Computed values

Crystal; Space group; System; Functional; Remark; Result
Ni3C; P6322; (11-20) surface, 4.5 Å film; HISS; -; work function 4.78 eV
(010) PtNi3Si4 surface; P21/m, monoclinic; 3.4 Å thick film; HSE06; -; density of states within about 0.2 eV of the Fermi level 0.255 states/eV per atom
Mg2TiSn; P4/mmm, tetragonal; neutral tin-site vacancy, 32-atom supercell, referenced to the pure elements; r2SCAN+SOC; doubtful: it includes the strain energy of another functional's geometry; formation energy 2.72 eV
Sn2Si5C6Ge; Cm; Ga substituting for Si (site 2 of 5), 20% Ga; r2SCAN; -; density of states within about 0.4 eV of the Fermi level 0.151 states/eV per atom
AgAu3Cu2Sn2; Pm, monoclinic; -; r2SCAN+D3(BJ); -; density of states within about 0.4 eV of the Fermi level 0.319 states/eV per atom
Ni2GeO4; I41/amd; Pt substituting for Ni, 1 in 8; PBEsol; -; substitution energy 3.06 eV
(10-10) Au2Cu3InSn6 surface; P-3m1, trigonal; 3.7 Å thick film; r2SCAN; -; work function 4.53 eV
(001) Fe3Pt2 surface; I4/mmm, tetragonal; 9.2 Å thick film; WC; doubtful: it includes the strain energy of another functional's geometry; surface energy 2.99 J/m2
(10-11) LaC8 surface; P6/mmm, hexagonal; 9.5 Å thick film; LDA; doubtful: it includes the strain energy of another functional's geometry; surface energy 1.93 J/m2
Ge7S2Se2Te3; Cm, monoclinic; neutral germanium self-interstitial, 56-atom supercell, referenced to the pure elements; PBEsol; -; formation energy 1.87 eV
(110) NiBiO4 surface; I41md, tetragonal; 7.1 Å thick film; HSE06; -; largest spin moment on one atom 1.026 μB
vacancy-ordered double perovskite Rb2HfCl6; -; substitutional tantalum impurity at the hafnium site, substituted fraction x = 1/4; HSE06; -; "calculated widest gap near the Fermi level 2.933 eV; calculated gap between filled and empty levels 1.533 eV; net spin moment of the cell 1 μB; largest spin moment on one atom 0.732 μB"
Ti2VRuO6; R3; neutral Ti vacancy (site 2 of 2), 40-atom cell, from the pure elements; HSE06; doubtful: it includes the strain energy of another functional's geometry; formation energy 3.34 eV
(100) Zr3Ta2C5 surface; C2/m, monoclinic; 14.0 Å thick film; HSE06; -; density of states within about 0.2 eV of the Fermi level 0.282 states/eV per atom
(010) Fe2CoNi3 surface; Cmmm, orthorhombic; 20.9 Å thick film; EAM (force field); -; surface energy 1.78 J/m2
Ga4Al2P5As; P3m1; Si substituting for Al (next to 3 As and 1 P), 1 in 6; r2SCAN; -; "lattice constant a 3.872 Å; lattice constant c 19.08 Å; mean distance from the doped site to its 4 nearest neighbours 2.334 Å; change in volume per atom -0.348 %"